Computed values

Cu₄Si₂SeS₅ [#1] by Meep, on r2SCAN with the gap of HSE06 → WGP extinction ratio at 248 nm 59.5 dB, pass-axis transmittance of the wire grid at 248 nm 41 %
1T-LiTiS₂, gap: HSE06, wavelength: 248, period: 100, width: 30, height: 150 by an index that was given by hand (remark: with an index that was given by hand) → WGP extinction ratio at 248 nm 56.6 dB, pass-axis transmittance of the wire grid at 248 nm 41 %, 248 nm refractive index (RI) of the film 2.79, extinction coefficient k of the film at 248 nm 1.65
Hf₄Pd₃Se [#38] by Meep, on r2SCAN → WGP extinction ratio at 248 nm 32.0 dB, pass-axis transmittance of the wire grid at 248 nm 45 %
Pb₆ZrO₈ [#139] by Meep, on r2SCAN with the gap of HSE06 → WGP extinction ratio at 248 nm 48.8 dB, pass-axis transmittance of the wire grid at 248 nm 39 %
BaTa₂Nb₅O₉ [#123], gap: HSE06, wavelength: 248, period: 100, width: 30, height: 150 by Meep, on PBEsol → WGP extinction ratio at 248 nm 29.5 dB, pass-axis transmittance of the wire grid at 248 nm 45 %
La6TiRu2N9 [Immm], gap: HSE06, wavelength: 248, period: 100, width: 30, height: 150 by Meep, on r2SCAN → WGP extinction ratio at 248 nm 31.3 dB, pass-axis transmittance of the wire grid at 248 nm 46 %
Ti₄SnV₂O₁₅ [#15] by Meep, on r2SCAN+U with the gap of HSE06 → WGP extinction ratio at 248 nm 43.9 dB, pass-axis transmittance of the wire grid at 248 nm 40 %
Pt₂ThS₄ [#88] by Meep, on r2SCAN with the gap of HSE06 → WGP extinction ratio at 248 nm 46.6 dB, pass-axis transmittance of the wire grid at 248 nm 41 %
Ag₄Cd₄Ga₃AlTe₆Se₆ [#1] by Meep, on r2SCAN with the gap of HSE06 (remark: a lower bound) → WGP extinction ratio at 248 nm 66.1 dB
Pt₂ThSe₄ [#88], gap: HSE06, wavelength: 248, period: 100, width: 30, height: 150 by Meep, on r2SCAN+D4 with the gap of HSE06 → WGP extinction ratio at 248 nm 49.5 dB, pass-axis transmittance of the wire grid at 248 nm 40 %
CsRbCd₂MnTe₄ [#46] by Meep, on r2SCAN+rVV10 with the gap of HSE06 → WGP extinction ratio at 248 nm 36.8 dB, pass-axis transmittance of the wire grid at 248 nm 44 %
Sn4O2IBrF2 [Pmna], gap: HSE06, wavelength: 248, period: 100, width: 30, height: 150 by Meep, on r2SCAN with the gap of HSE06 → WGP extinction ratio at 248 nm 48.8 dB, pass-axis transmittance of the wire grid at 248 nm 39 %
La₂Bi₁₂O₁₄(TeO₃)₄TeSe₂ [#42] by Meep, on r2SCAN+rVV10 with the gap of HSE06 → WGP extinction ratio at 248 nm 58.9 dB, pass-axis transmittance of the wire grid at 248 nm 41 %
Mg₂GeTe₄ [#121] by Meep, on r2SCAN with the gap of HSE06 → WGP extinction ratio at 248 nm 45.4 dB, pass-axis transmittance of the wire grid at 248 nm 37 %
Re₃Ru₂OsB₉ [#156] by Meep, on r2SCAN → WGP extinction ratio at 248 nm 40.7 dB, pass-axis transmittance of the wire grid at 248 nm 40 %
Tl₂Ti₂O₇ [#62] by Meep, on r2SCAN with the gap of HSE06 (remark: a lower bound) → WGP extinction ratio at 248 nm 66.1 dB